{"formula": "NdYC", "sg": "No. 166", "xc": "rev-vdW-DF2", "barrier to sliding, at the harder gap if there are two [meV/Å²]": 8.15}